{"formula": "Si(100)-(2×1), with one NH2 and one H on each dimer, and every NH2 on the same side of the row", "case": "C atom (in C5H8O2; bonded to H and 2 C) of reacted acetylacetone (enol) (inserted into a surface Si-Si bond), coverage 0.85 per nm²", "xc": "PBEsol ΔSCF on r2SCAN+rVV10 geometries", "remark": "other products may be lower", "core-level C 1s binding energy (from the vacuum level of the adsorbate-free surface, calibrated to one measured line) [eV]": 288.28}